First-principles data

We ran r2SCAN ΔSCF on r2SCAN+rVV10 geometries on a Ge atom (in GeH3; bonded to 3 H, and to O of the surface) of reacted GeH4 (split into GeH3 (on O) and H (on Zn)) on bare wurtzite ZnO(10-10) (coverage 0.75 per nm²) (remark: not checked against measurements; a 3p hole stands in for the 3d one; other products may be lower) and found that its core-level Ge 3d5/2 binding-energy shift (relative to Ge bonded to 4 H in gaseous GeH4) is -0.34 eV, its initial-state part of the Ge 3d5/2 shift (relative to Ge bonded to 4 H in gaseous GeH4) is 1.42 eV and its final-state (screening) part of the Ge 3d5/2 shift (relative to Ge bonded to 4 H in gaseous GeH4) is -1.76 eV.